DFT results

Formula & Space group & System & Theory & Remark & Calculated band gap [eV] \\
\hline
GaNi$_{2}$Ti & P4/mmm & +0.8% biaxial strain parallel to (001) & HSE06 & - & 0.0 \\
Ti3HfCN3 & P4/mmm & +4.5% uniaxial strain along [110] & HSE06 & - & 0.0 \\
PbAg2GeO4 & I222 & - & HSE06 & - & 2.0 \\
CrAlCa$_{2}$F$_{10}$ & P$\bar{1}$ & 6 GPa & SCAN0 & - & 7.5 \\
MnBa$_{2}$SeO$_{6}$ & P4/mmm & - & HSE06 & not the ground state & 0.0 \\
InCo$_{3}$Fe$_{2}$ & C2/m & - & PBEsol+DMFT & - & 0.0 \\
Sc4GaN5 & I-4m2 & - & HSE06 & - & 3.4 \\
Sr4CuAuSb2 & P4/mmm & on the lattice of Sr4CuAuBi2 & LDA (VWN) & - & 0.2 \\